Computed values

[RPBE on r2SCAN+rVV10 geometries] one Nb atom on a free-standing 1H-WS2 sheet with an O impurity on one S site of the upper surface (remark: not checked against measurements; a trap on the path costs more to leave; from below, a trap on the path costs more to leave; assumes that the spin changes freely): out-of-plane diffusion barrier across the sheet from the top side, from the landing site = 3.14 eV, bottom-to-top penetration barrier (Eb) from the as-landed adsorbed state = 2.88 eV
[HSE06+rVV10 on r2SCAN+rVV10 geometries] one V atom on substrate-free monolayer 1H-MoSe2 with a Mo-centred vacancy including three of its first-shell Se atoms (cut from the top face) (remark: not checked against measurements; leaving the opening costs more): out-of-plane diffusion barrier across the sheet from the top side, from the landing site = 0.77 eV, bottom-to-top penetration barrier (Eb) from the as-landed adsorbed state = 0.77 eV